[CHGNet 0.3.0 (machine-learned potential)] ordered InP0.5As0.5 (P-4m2), under biaxial strain of +1% in the (001) plane, other dimensions fixed: energy relative to the unstrained cell = 1.489 meV/atom, mean in-plane stress, positive in tension = 0.819 GPa
[DFT (r2SCAN)] K6Si2O7 (P21/c), +3% biaxial strain in the (100) plane: energy relative to the unstrained cell = 7.314 meV/atom, mean in-plane stress, positive in tension = 2.391 GPa
[DFT (PBEsol)] Ba5Bi3 (P63/mcm), +1% uniaxial strain along [1-100]: energy relative to the unstrained cell = 0.724 meV/atom, uniaxial stress, positive in tension = 0.480 GPa
[Stillinger-Weber (force field)] ordered W0.5Mo0.5Se2, sheet, under an in-plane biaxial strain of +2.4%: energy relative to the unstrained cell = 15.49 meV/atom, mean in-plane stress, positive in tension = 3.142 N/m
[DFT (PBEsol)] monoclinic AlGaO3 (C2/m), applied [010]–[001] shear of +3.6%: energy relative to the unstrained cell = 2.328 meV/atom, shear stress = 2.033 GPa
[GFN1-xTB (tight binding)] AlAs3GaIn (Cm), under uniaxial strain of +1% in the [001] direction: energy relative to the unstrained cell = 0.308 meV/atom, uniaxial stress, positive in tension = 0.419 GPa
[MACE-MPA-0 (machine-learned potential)] LiZnC12 (P6/mmm), -1.6% biaxial strain in the (11-20) plane (remark: doubtful: it relaxed to a cell whose proportions differ from the given one's by over 8%): energy relative to the unstrained cell = 6.518 meV/atom, mean in-plane stress, positive in tension = -5.528 GPa
[GFN1-xTB (tight binding)] α-Ti (P63/mmc), -0.8% biaxial strain in the (10-10) plane: energy relative to the unstrained cell = 1.327 meV/atom, mean in-plane stress, positive in tension = -1.957 GPa
[GFN1-xTB (tight binding)] MoS2Se2W (Cm), under uniaxial strain of +0.8% in the [010] direction: energy relative to the unstrained cell = 0.560 meV/atom, uniaxial stress, positive in tension = 1.230 GPa
[SevenNet-0 (machine-learned potential)] indium(III) telluride, sheet, under an in-plane biaxial strain of +0.75%: energy relative to the unstrained cell = 0.623 meV/atom, mean in-plane stress, positive in tension = 0.406 N/m
[PET-MAD-S 1.6 (machine-learned potential)] As3Ga2In4P3 (Cm), (001) in-plane biaxial strain of -0.5%: energy relative to the unstrained cell = 0.500 meV/atom, mean in-plane stress, positive in tension = -0.650 GPa
[PET-OMat-S+D3(BJ) (machine-learned potential)] Ge2NiRu (Pmn21), under biaxial strain of -3% in the (010) plane, other dimensions fixed: energy relative to the unstrained cell = 29.28 meV/atom, mean in-plane stress, positive in tension = -12.12 GPa
[CHGNet 0.3.0 (machine-learned potential)] alpha-nickel(II) sulfide (P63/mmc), applied [11-20]–[1-100] shear of +1.2%: energy relative to the unstrained cell = -0.275 meV/atom, shear stress = -0.331 GPa
[SevenNet-l3i5 (machine-learned potential)] NiSn2Zn (P-3m1), (0001) in-plane biaxial strain of -2%: energy relative to the unstrained cell = 5.435 meV/atom, mean in-plane stress, positive in tension = -2.211 GPa
[DFT (r2SCAN)] HfTi3O8 (Pmmm), +0.8% uniaxial strain along [010]: energy relative to the unstrained cell = 0.786 meV/atom, uniaxial stress, positive in tension = 3.205 GPa
[PET-OMAD-S (machine-learned potential)] Al2PSb (R3m), -2.4% biaxial strain in the (11-20) plane: energy relative to the unstrained cell = 10.70 meV/atom, mean in-plane stress, positive in tension = -2.979 GPa
[PET-MAD-S 1.6 (machine-learned potential)] 15R-silicon carbide, applied [0001]–[11-20] shear of +1.5%: energy relative to the unstrained cell = 1.019 meV/atom, shear stress = 2.163 GPa
[rigid-ion Morse (force field)] ordered Mg0.4Zn0.6O (R3m), under biaxial strain of -3% in the (10-10) plane, other dimensions fixed: energy relative to the unstrained cell = 22.27 meV/atom, mean in-plane stress, positive in tension = -10.73 GPa
[EAM (force field)] PdNi2 (C2/c), +0.8% biaxial strain in the (010) plane: energy relative to the unstrained cell = 1.229 meV/atom, mean in-plane stress, positive in tension = 1.950 GPa
[GFN1-xTB (tight binding)] ordered Ge0.5625Si0.4375 (Pm), (100) in-plane biaxial strain of -2.4%: energy relative to the unstrained cell = 12.36 meV/atom, mean in-plane stress, positive in tension = -3.681 GPa
[PET-OMat-S (machine-learned potential)] ordered Si0.5Ge0.5 (P-6m2), under uniaxial strain of -1% in the [11-20] direction: energy relative to the unstrained cell = 1.000 meV/atom, uniaxial stress, positive in tension = -1.415 GPa
[PET-MAD-S 1.6 (machine-learned potential)] h-scandium nitride, under uniaxial strain of -1% in the [0001] direction: energy relative to the unstrained cell = 1.470 meV/atom, uniaxial stress, positive in tension = -3.590 GPa
[PET-MAD-S 1.6 (machine-learned potential)] Ir3O8Ru (C2/m), applied [001]–[100] shear of +4.5%: energy relative to the unstrained cell = 15.18 meV/atom, shear stress = 10.22 GPa
[CHGNet 0.3.0 (machine-learned potential)] HfTa3 (Cmmm), -3% uniaxial strain along [001]: energy relative to the unstrained cell = 4.214 meV/atom, uniaxial stress, positive in tension = -2.266 GPa
[SevenNet-0 (machine-learned potential)] SiTa2V3 (P63/mmc), (0001) in-plane biaxial strain of +1.5%: energy relative to the unstrained cell = 5.124 meV/atom, mean in-plane stress, positive in tension = 3.672 GPa
[DFT (PBEsol)] triiron nitride (P6322), (11-20) in-plane biaxial strain of -2% (remark: doubtful): energy relative to the unstrained cell = 9.592 meV/atom
[revPBE] silica (I41/amd), (100) in-plane biaxial strain of +4.5%: energy relative to the unstrained cell = 43.84 meV/atom, mean in-plane stress, positive in tension = 15.87 GPa
[CHGNet 0.3.0 (machine-learned potential)] IrO4Ti (I-4m2), under uniaxial strain of -1% in the [110] direction: energy relative to the unstrained cell = 0.298 meV/atom, uniaxial stress, positive in tension = -0.788 GPa
[rigid-ion Morse (force field)] brookite (titanium dioxide), (001) in-plane biaxial strain of -1.2%: energy relative to the unstrained cell = 4.043 meV/atom, mean in-plane stress, positive in tension = -4.905 GPa
[MACE-MPA-0+D3(BJ) (machine-learned potential)] potassium nonachlorodimolybdate(III) (P63/mmc), (0001) in-plane biaxial strain of +1.2%: energy relative to the unstrained cell = 0.880 meV/atom, mean in-plane stress, positive in tension = 0.433 GPa
[DFT (PBE)] B2 ruthenium monosilicide, under biaxial strain of +2% in the (001) plane, other dimensions fixed: energy relative to the unstrained cell = 18.17 meV/atom, mean in-plane stress, positive in tension = 11.12 GPa
[PET-OMat-S (machine-learned potential)] LuSbAs (C2), +1.5% uniaxial strain along [010]: energy relative to the unstrained cell = 2.210 meV/atom, uniaxial stress, positive in tension = 1.934 GPa